DFT results

Calculations on Sn$_5$S$_6$Te$_4$ in P3m1, #156 ((0001) in-plane biaxial strain of -0.8%) with r2SCAN+D3(BJ) (remark: doubtful) yield an energy difference ΔE with respect to the unstrained lattice of 1.237 meV/atom.
With MACE-MPA-0 (machine-learned potential), we obtain for MoNi7 in Fm-3m (-4.5% biaxial strain in the (001) plane) an energy difference ΔE with respect to the unstrained lattice of 46.07 meV/atom and a mean biaxial stress (tension positive) of -16.08 GPa.
Calculations on Pt$_6$AgAu in P4/mmm, #123 ((001) in-plane biaxial strain of -3%) with EAM (force field) yield an energy difference ΔE with respect to the unstrained lattice of 17.86 meV/atom and a mean biaxial stress (tension positive) of -6.186 GPa.
With rev-vdW-DF2, we obtain for In$_3$GaSe$_3$S in R3m, #160 (shear strain of +2.4% between the [11$\bar{2}$0] and [0001] directions) an energy difference ΔE with respect to the unstrained lattice of 0.482 meV/atom and a τ of 0.227 GPa.
Calculations on monoclinic barium bismuthate in C2/m, #12 (uniaxial strain ∥ [001]: -3%) with PET-OMat-S (machine-learned potential) yield an energy difference ΔE with respect to the unstrained lattice of 7.101 meV/atom and an applied uniaxial stress (σ > 0 for tension) of -4.308 GPa.
With r²SCAN, we obtain for Li$_2$MgBr$_4$ in Cmmm, #65 (uniaxially strained by +1.6% along [010], zero transverse strain) an energy difference ΔE with respect to the unstrained lattice of 0.621 meV/atom and an applied uniaxial stress (σ > 0 for tension) of 0.535 GPa.
With PET-OMAD-S (machine-learned potential), we obtain for TiVGe$_2$ in Pmm2, #25 ((100) in-plane biaxial strain of -1.5%) an energy difference ΔE with respect to the unstrained lattice of 3.468 meV/atom and a mean biaxial stress (tension positive) of -2.008 GPa.
With rev-vdW-DF2, we obtain for GeAs$_2$Te$_4$ in R$\bar{3}$m, #166 (uniaxial strain ∥ [11$\bar{2}$0]: -1%) an energy difference ΔE with respect to the unstrained lattice of 0.615 meV/atom and an applied uniaxial stress (σ > 0 for tension) of -0.708 GPa.
With EAM (force field), we obtain for FeCu2 in Fmmm (+1.5% biaxial strain in the (001) plane) (remark: not the ground state) an energy difference ΔE with respect to the unstrained lattice of 1.290 meV/atom and a mean biaxial stress (tension positive) of 1.031 GPa.
With PET-OMat-S+D3(BJ) (machine-learned potential), we obtain for In$_3$Ga$_5$Se$_5$S$_3$ in P3m1, #156 ((0001) in-plane biaxial strain of +1.5%) an energy difference ΔE with respect to the unstrained lattice of 3.520 meV/atom and a mean biaxial stress (tension positive) of 1.467 GPa.
With r²SCAN, we obtain for Cu$_2$HgTiS$_4$ in I$\bar{4}$2m, #121 (uniaxial strain ∥ [100]: +0.75%) an energy difference ΔE with respect to the unstrained lattice of 0.116 meV/atom and an applied uniaxial stress (σ > 0 for tension) of 0.293 GPa.
With PET-OMat-S (machine-learned potential), we obtain for WAl$_8$ in I4/mmm, #139 ((001) in-plane biaxial strain of -1%) an energy difference ΔE with respect to the unstrained lattice of 1.493 meV/atom and a mean biaxial stress (tension positive) of -1.506 GPa.
With PET-MAD-S 1.6 (machine-learned potential), we obtain for Cs2PbTe2 in Ibam (+2.4% biaxial strain in the (001) plane, other dimensions held) an energy difference ΔE with respect to the unstrained lattice of 5.660 meV/atom and a mean biaxial stress (tension positive) of 0.676 GPa.
Calculations on AuAsS in Pca2$_1$, #29 ((001) in-plane biaxial strain of +1.5%) with r2SCAN+D3(BJ) yield an energy difference ΔE with respect to the unstrained lattice of 3.363 meV/atom and a mean biaxial stress (tension positive) of 1.655 GPa.
With r²SCAN, we obtain for La$_2$AgAs$_2$O in C2/m, #12 (uniaxially strained by +1.6% along [001], zero transverse strain) an energy difference ΔE with respect to the unstrained lattice of 1.444 meV/atom and an applied uniaxial stress (σ > 0 for tension) of 1.405 GPa.
With MACE-MPA-0 (machine-learned potential), we obtain for Fe$_5$B$_2$Si in I4/mcm, #140 (uniaxially strained by +2.4% along [100], zero transverse strain) an energy difference ΔE with respect to the unstrained lattice of 5.332 meV/atom and an applied uniaxial stress (σ > 0 for tension) of 7.190 GPa.
With PET-OMat-S (machine-learned potential), we obtain for Ti$_2$Fe in I4/mmm, #139 ((110) in-plane biaxial strain of +0.5%) an energy difference ΔE with respect to the unstrained lattice of 0.432 meV/atom and a mean biaxial stress (tension positive) of 0.951 GPa.
With MS-PBEl, we obtain for CsCl-type PdAl ((001) in-plane biaxial strain of +0.8%) (remark: doubtful: the k-mesh, or the interpolation on it, may be too coarse) an energy difference ΔE with respect to the unstrained lattice of 0.384 meV/atom and a mean biaxial stress (tension positive) of 0.753 GPa.
With r²SCAN, we obtain for CaPt$_2$GaPb in P4/nmm, #129 ((001) in-plane biaxial strain of -1.6%) (remark: doubtful) an energy difference ΔE with respect to the unstrained lattice of 2.269 meV/atom.
Calculations on InGaP$_2$ in P3m1, #156 ((0001) in-plane biaxial strain of -1.5%) with GFN1-xTB (tight binding) yield an energy difference ΔE with respect to the unstrained lattice of 4.945 meV/atom and a mean biaxial stress (tension positive) of -2.215 GPa.
Calculations on K$_2$PbCl$_4$ (potassium tetrachloroplumbate(II)) in C2/m, #12 ((001) in-plane biaxial strain of +1.6%) with GGA-PBEsol yield an energy difference ΔE with respect to the unstrained lattice of 0.781 meV/atom and a mean biaxial stress (tension positive) of 0.412 GPa.
With GGA-PBEsol, we obtain for In2PAs in Pm (+1.5% biaxial strain in the (100) plane, other dimensions held) an energy difference ΔE with respect to the unstrained lattice of 4.663 meV/atom and a mean biaxial stress (tension positive) of 1.855 GPa.
With DFT-LDA, we obtain for Cu2ZnSnS4 in I-42m (+2.25% uniaxial strain along [110], other dimensions held) an energy difference ΔE with respect to the unstrained lattice of 4.030 meV/atom and an applied uniaxial stress (σ > 0 for tension) of 2.929 GPa.
With r²SCAN, we obtain for willemite-II silicon nitride ((001) in-plane biaxial strain of +0.5%) an energy difference ΔE with respect to the unstrained lattice of 0.509 meV/atom and a mean biaxial stress (tension positive) of 1.998 GPa.